NdAg3Te3 in R-3, neutral Te vacancy, Te-rich | r2SCAN+rVV10 | formation energy: 2.09 eV
Bi₄O₄Te₃ in Amm2 | r2SCAN meta-GGA | formation energy: -0.75 eV/atom
PaPt₃ in P6₃/mmc | r2SCAN meta-GGA | bulk modulus: 219 GPa
(015)-oriented Ba₃Bi₄Pt₄ surface in Immm | r2SCAN meta-GGA | work function: 3.77 eV
Bi₂Mg₂Sr in P3̄m1 | r2SCAN meta-GGA | magnetic moment: 0.00 μB/atom
CeRhCd in Cmcm | r2SCAN meta-GGA | bulk modulus: 78 GPa
Be₂Se₃Zn in Cc, P on the Se site (P_Se) | the study of a defect (r2SCAN, against HSE06's band edges, with one trapped carrier's self-interaction removed) | defect's formation energy in mid-gap, under the growth that favours it: 0.10 eV
(011)-oriented AlP₃Si surface in Pnma | r2SCAN meta-GGA | surface energy: 0.90 J/m2